When VAu₂ (space group No. 71) is calculated with PET-OMat-S (machine-learned potential) (remark: not the ground state; doubtful: it relaxed to a cell whose proportions differ from the given one's by over 8%), the minimum optical phonon frequency ω_min at the Γ point (imaginary modes negative) is 114.7 cm^-1.
When InMgBi (space group F-43m) (at 3 GPa) is calculated with HSE03, the minimum optical phonon frequency ω_min at the Γ point (imaginary modes negative) is 104.2 cm^-1.